When an O atom (bonded to 3 Ga; 3.64 Å from the defect) at an O vacancy (charge +2; the missing O was bonded to 1 In, 2 Ga and 1 Zn; nearest metals Ga at 1.9 Å, Zn at 2.2 Å, In at 2.3 Å, Ga at 2.4 Å and Ga at 3.5 Å) in amorphous oxide with a metal composition of In:Ga:Zn = 1:4:1 is calculated with LAK on r2SCAN geometries (remark: such values missed their lab check; a learned potential made the glass; includes a lasting rearrangement of the glass), the ¹⁷O quadrupolar coupling constant C_Q is 4.66 MHz. We ran r2SCAN on an In atom (bonded to 5 O; 2.66 Å from the defect) at interstitial H (charge +1; as a hydroxyl; nearest metals In at 2.6 Å, In at 2.6 Å, In at 2.6 Å, In at 2.7 Å and In at 2.8 Å) in non-crystalline In₂O₃ (remark: not checked against measurements; a learned potential made the glass; without the cell's charged background, about 0.2 eV higher per unit of positive charge; with the core hole its sign may differ) and found that its ΔEB(In 1s, initial state) with respect to the pristine-film In average is 0.53 eV and its change in the atom's initial-state In 1s binding energy on introducing the defect is 0.04 eV. We ran PBEsol on atomic oxygen adsorbed on the (110) surface of NiAl (nickel monoaluminide) (space group Pm3̄m) (unreconstructed vicinal (5 4 1̄) surface, steps along [11̄1], 10.5 Å terraces, one O per 9.9 Å of step, O at the step bonded to 1 step-edge Al, 1 step-foot Al and 1 step-edge Ni) (remark: not checked against measurements) and found that its relative energy ΔE with respect to the most favorable terrace site is -0.28 eV. We ran r2SCAN+rVV10 on a freestanding (001)-oriented tetragonal Hf₀.₅Zr₀.₅O₂ (P42/nmc) thin film with a thickness of 6 cation layers (2 NH₃ adsorbed on each side of the slab per 26 Å² cell, Hf and Zr on alternating planes, indexed to a 3.6 × 3.6 × 5.2 Å bulk cell) (remark: not checked against measurements; the bare film is only metastable; it may have no barrier to the lower form; sensitive to the arrangement of H; only metastable) and found that its ionisation energy minus that of the adsorbate-free film (taken from the bulk valence band edge, mean of both sides) is -3.54 eV. When O vacancy with added N near the amorphous Al₂O₃/amorphous InGaZn₄O₇ interface (6.4 Å into the a-InGaZn₄O₇ from interface 1) is calculated with r2SCAN (remark: one site in one model; a lower structure may be missing; the passivant doesn't stay bonded at the defect; a nearby site is lower; a lower state of another sort isn't counted; includes a wider rearrangement of the stack; not checked against measurements), the binding energy of N relative to a free N atom (positive if bound), Fermi level at the VBM of amorphous InGaZn₄O₇ is 3.49 eV. We ran r2SCAN on TaAl₃ (tantalum trialuminide) (space group I4/mmm) (D0₂₂ lattice under equibiaxial tension in (001), out-of-plane stress relaxed) and found that its lowest normal-mode frequency of a small supercell at biaxial strain ε = 12% (centre-of-mass translations omitted, negative for an unstable mode) is 1.39 THz. We ran r2SCAN molecular dynamics on the recoil ejection of Al from the surface of initially clean Al(110) with 6.7 Br atoms added per nm² (kick along the outward normal to the Al atom, which has 7 Al-Al and 2 Al-Br bonds to the surface and lies 2.24 Å below the highest atom, 0.90 nm² cell at 0 K, one trajectory after a recoil of 9.541 eV, the departing fragment being the kicked atoms with any ligands that hung on them, less any that have broken away) and found that its elevation gain of the departing fragment at 239.16 fs is 3.55 Å and its elevation gain of the departing fragment at 256.16 fs is 4.00 Å. We ran TASK on r2SCAN geometries on Te-doped GaAlAs₂ (P-4m2, 3.12% of As sites substituted, 6.8×10²⁰ cm⁻³) (ordered-alloy model without spin-orbit coupling, periodic arrangement of neutral dopant atoms, undoped bulk r2SCAN cell dimensions) (remark: not checked against measurements) and found that its Fermi velocity relative to that of the undoped band, corrected for supercell zone folding is 1, its Bloch character of the unfolded band at the Fermi energy is 98 %, its relative Te weight in the band's Fermi-surface states is 2.9 % and its projected weight of the undoped band on the atom to be replaced, at the Fermi surface is 1.2 %. When O trapped at a vacancy of C in NbC (space group Fm-3m) (O next to 6 Nb) is calculated with PBEsol on rescaled r2SCAN geometries (remark: not checked against measurements), the ZPE-uncorrected E_bind(O_i–vacancy) with attraction taken as positive is 4.34 eV and the energy released when the vacancy captures an interstitial O atom (positive if exothermic, with r²SCAN zero-point correction) is 4.35 eV. When Ru₂Al₃ (space group I4/mmm) (structure type Os₂Al₃, shear plane (001), shear direction [010], other σij = 0) is calculated with PBEsol (remark: not checked against measurements), the engineering shear strain at peak shear stress is 22.8 %. When the encounter complex for gas-phase conversion of WH₂(O)F₂ and BH₃ into WH₃(O)F and BH₂F by ligand exchange (singlet spin state) is calculated with r2SCAN-D4//ωB97X-D3(BJ) (remark: not checked against measurements), the 298 K enthalpy referenced to the isolated reactants is -112.5 kJ mol⁻¹. When Si₂H₆* dissociation to 2 SiH₃* on the Mo(110) surface covered with 1.7 (CH₃)₃CN per nm² (lateral cell area: 1.75 nm²) is calculated with r2SCAN+rVV10//rev-vdW-DF2 (remark: not checked against measurements; an adsorbed state may be short-lived; only a state on top of the layer, and a chemisorbed one may have been missed; it may split as it lands), the reaction energy with each species adsorbed separately is -4.70 eV.